Q: What does r2SCAN+rVV10 give for GeMgSe$_{4}$Tl$_{2}$ (I$\bar{4}$2m)?
A: The bulk over shear modulus is 2.15, the longitudinal sound speed is 2.86 km/s, the transverse sound speed is 1.53 km/s, the mean sound speed is 1.71 km/s, the Debye temperature is 171 K and the minimum lattice thermal conductivity is 0.37 W/(m K).

Q: What does DFT (r2SCAN) give for ZrF4 (P42/m)?
A: The bulk over shear modulus is 1.82, the longitudinal sound speed is 6.34 km/s, the transverse sound speed is 3.57 km/s, the mean sound speed is 3.97 km/s, the Debye temperature is 515 K and the minimum lattice thermal conductivity is 1.4 W/(m K).